Computed values

r²SCAN+rVV10 run on Ge₂₇Sb₂₅S₂₄Se₂₄ glass (remark: a learned potential made the glass; this method failed its lab check; its conductivities tend to be low) finished: Allen-Feldman thermal conductivity at 300 K = 0.168 W/m·K, thermal diffusivity D at T = 300 K = 0.121 mm²/s
r²SCAN+rVV10 run on 62.6Ta₂O₅-37.4SiO₂ glass (mol%) (remark: a learned potential made the glass; this method failed its lab check; its conductivities tend to be low) finished: Allen-Feldman thermal conductivity at 300 K = 0.625 W/m·K, thermal diffusivity D at T = 300 K = 0.303 mm²/s